Computed values

We ran DFT (r2SCAN) on LaNiAu₂ [Cmcm] and found that its density of states within about 0.2 eV of the Fermi energy is 0.504 states/eV per atom. We ran BEEF-vdW on the (101̄0) Sr₂MgNiIn₆ surface [P3̄m1] (6.0 Å film) (remark: doubtful) and found that its density of states within about 0.2 eV of the Fermi energy is 0.668 states/eV per atom. We ran optB88-vdW on TaMo₃ [C2/m] and found that its density of states within about 0.2 eV of the Fermi energy is 0.479 states/eV per atom. When the (112̄0) V₃Ru₄Zn surface [R3̄m] (4.2 Å film) is calculated with HISS, the density of states within about 0.2 eV of the Fermi energy is 0.484 states/eV per atom. When the (110) Nb₃V surface [Fm3̄m] (9.1 Å film) is calculated with DFT (LDA), the density of states within about 0.2 eV of the Fermi energy is 1.454 states/eV per atom. When the (100) Pd₈Al₂Sb surface [C2/m] (13.2 Å film) is calculated with SG4, the density of states within about 0.2 eV of the Fermi energy is 0.415 states/eV per atom. When the (001) Au₅Ag₂ surface [C2/c] (3.7 Å film) is calculated with DFT (r2SCAN), the density of states within about 0.2 eV of the Fermi energy is 0.343 states/eV per atom. When the (112̄0) SrAu₆Ge surface [R3̄m] (13.7 Å film) is calculated with DFT-PBEsol, the density of states within about 0.2 eV of the Fermi energy is 0.291 states/eV per atom. We ran DFT-PBEsol on Sr₂In₂Al [C2/m] and found that its density of states within about 0.2 eV of the Fermi energy is 0.501 states/eV per atom, its G_VRH is 24.08 GPa, its E_VRH is 59.55 GPa, its Poisson's ratio from the Hill-averaged bulk and shear moduli is 0.237, its aggregate compressional wave velocity VP is 3.806 km/s and its aggregate shear-wave velocity VS is 2.236 km/s. We ran DFT (r2SCAN) on the (100) NbWMo₃ surface [I4mm] (7.9 Å film) and found that its density of states within about 0.2 eV of the Fermi energy is 0.919 states/eV per atom. We ran DFT (r2SCAN) on the (100) Ti₂Ni₂CuAl₅ surface [P4/mbm] (4.3 Å film) and found that its density of states within about 0.2 eV of the Fermi energy is 0.863 states/eV per atom. When the (001) surface of Pd2Al [I4/mmm] (14.8 Å film) is calculated with r2SCAN+rVV10 (remark: doubtful), the density of states within about 0.2 eV of the Fermi energy is 0.343 states/eV per atom. When the (110) Pd₄Te surface [P4̄2₁c] (3.8 Å film) is calculated with DFT-PBEsol, the density of states within about 0.2 eV of the Fermi energy is 1.212 states/eV per atom. When Ag₅Cu₄ [Fmm2] is calculated with DFT-PBEsol, the density of states within about 0.2 eV of the Fermi energy is 0.267 states/eV per atom, the G_VRH is 38.03 GPa, the E_VRH is 104.3 GPa, the Poisson's ratio from the Hill-averaged bulk and shear moduli is 0.371, the aggregate compressional wave velocity VP is 4.263 km/s and the aggregate shear-wave velocity VS is 1.932 km/s. When the (101̄0) Y₃NiIn₃Sn₂ surface [P6̄2m] (6.5 Å film) is calculated with vdW-DF2, the density of states within about 0.2 eV of the Fermi energy is 0.568 states/eV per atom. We ran DFT (r2SCAN) on a (010)-oriented surface of FeSb₂ (iron diantimonide) [Pnnm] (16.1 Å film) (remark: doubtful) and found that its density of states within about 0.2 eV of the Fermi energy is 0.346 states/eV per atom. We ran DFT (r2SCAN) on a thin (100)-oriented layer of TiCoPtGa (about 10 Å thick, with Pb for the outermost Ga) and found that its density of states within about 0.2 eV of the Fermi energy is 0.774 states/eV per atom. We ran DFT (LDA) on La3Zn2 [I4/mmm] and found that its density of states within about 0.2 eV of the Fermi energy is 0.990 states/eV per atom. We ran r2SCAN+SOC on the (001) TaRh₂ surface [Cmcm] (7.8 Å film) and found that its density of states within about 0.2 eV of the Fermi energy is 0.736 states/eV per atom. We ran r2SCAN+SOC on a two-dimensional structure of Hf₂TaSe₆ [C2/m] (2 layers) and found that its density of states within about 0.2 eV of the Fermi energy is 0.317 states/eV per atom. When the (100) CaAuInGa surface [C2/m] (15.6 Å film) is calculated with hybrid DFT (HSE06), the density of states within about 0.2 eV of the Fermi energy is 0.283 states/eV per atom. We ran DFT (r2SCAN) on Li4IrO5 [I4/m] and found that its density of states within about 0.2 eV of the Fermi energy is 0.490 states/eV per atom. When the (112̄0) Pt₂NiAgAl₆ surface [P3m1] (8.4 Å film) is calculated with DFT (r2SCAN), the density of states within about 0.2 eV of the Fermi energy is 0.310 states/eV per atom. We ran DFT-PBEsol on the (001) Ti₄NbCN₄ surface [I4/mmm] (10.6 Å film) and found that its density of states within about 0.2 eV of the Fermi energy is 0.425 states/eV per atom. We ran r2SCAN+SOC on Hf₂ZrIrAu₂Al₃ [Amm2] and found that its density of states within about 0.2 eV of the Fermi energy is 0.478 states/eV per atom. We ran DFT (r2SCAN) on a thin (100)-oriented layer of NiAgZn₄ (about 13 Å thick ({001} on the underlying tetragonal axes), with Li for the outermost Zn) and found that its density of states within about 0.2 eV of the Fermi energy is 0.329 states/eV per atom. When the (100) surface of InSnBi [I4mm] (9.0 Å film) is calculated with HSEsol (remark: doubtful), the density of states within about 0.2 eV of the Fermi energy is 0.449 states/eV per atom. When Zr₃Ti₂Ag [P4/mmm] is calculated with HSE12, the density of states within about 0.2 eV of the Fermi energy is 0.750 states/eV per atom. When the (010) surface of Zr3Ir2NiZnAl2 [Amm2] (18.3 Å film) is calculated with DFT (r2SCAN), the density of states within about 0.2 eV of the Fermi energy is 0.630 states/eV per atom. We ran MS1 on the (110) YScZnIn surface [F4̄3m] (5.0 Å film) and found that its density of states within about 0.2 eV of the Fermi energy is 1.317 states/eV per atom. We ran r2SCAN+SOC on ZrTaSi [P4/nmm] (remark: doubtful) and found that its density of states within about 0.2 eV of the Fermi energy is 0.368 states/eV per atom. We ran HSE03 on the (112̄0) VNiGa surface [P6̄m2] (4.1 Å film) and found that its density of states within about 0.2 eV of the Fermi energy is 1.046 states/eV per atom.